Calculated properties

| compound | symmetry | method | electron effective mass for density of states calculations [m₀] | conduction band effective density of states Nc at 300 K [cm^-3] | energy separation to the next conduction band [eV] | mh* [m₀] | hole density-of-states effective mass [m₀] | valence-band effective DOS at 300 K [cm^-3] |
|---|---|---|---|---|---|---|---|---|
| C9H14F6N3P | P-1 | r²SCAN+rVV10 | 2.5 | 1e+20 | 0.15 | 27 | 12 | 1e+21 |